Simulation summary

Calculations on HfO2:Al,Ce (P21/c monoclinic), Al on 12.5% and Ce on 6.25% of cation sites, compensating vacancies on 3.12% of O sites (stress-free, one quasi-random Hf26Al4Ce2O62 cell) with r2SCAN+rVV10 yield a monoclinic angle of 99.0 degrees and a volume per cation site of 33.96 Å³.

With LAK on r2SCAN geometries, we obtain for an O atom (bonded to 1 In and 3 Zn; 2.70 Å from the defect) at an O vacancy (charge 0; the missing O was bonded to 2 In and 2 Zn; nearest metals Zn at 1.6 Å, In at 2.0 Å, Zn at 2.2 Å, In at 2.6 Å and Zn at 2.7 Å) in amorphous In-Zn oxide (In:Zn = 1:3) (remark: such values missed their lab check; a learned potential made the glass; it may ionize in a larger cell) a quadrupole coupling C_Q of ¹⁷O of 1.76 MHz.